DFT results

- wurtzite OZn, Va_Zn center, charge 0, spin 1, about Cs symmetry, nucleus: Zn with 4 O at 1.93 to 2.01 Å, 2.01 Å from the atom with the most spin, mean of 2 alike: hybrid DFT (HSE06) quadrupole coupling constant of ⁶⁷Zn 17.2 MHz, EFG asymmetry parameter η 0.08, net spin within the atom's Voronoi cell 0.007 electrons, s-projected spin magnetization within the atom's PAW sphere -0.005 electrons, p-projected spin magnetization within the atom's PAW sphere -0.006 electrons, N_d↑ − N_d↓ in the atom's PAW sphere 0.018 electrons
- InGaZnO4 (P2/m), N on O's site next to a vacancy of In, Ga and Zn ordered in rows, charge 0, spin 1, on the In site with 6 O at a mean 2.19 Å and the O site with 1 Ga and 3 In at a mean 2.15 Å, about C1 symmetry, nucleus: Zn with 4 O at 1.94 to 2.19 Å and 1 N at 2.13 Å, 2.13 Å from the atom with the most spin: DD-PBE0 on HSE06 geometries quadrupole coupling constant of ⁶⁷Zn 12.2 MHz, net spin within the atom's Voronoi cell 0.054 electrons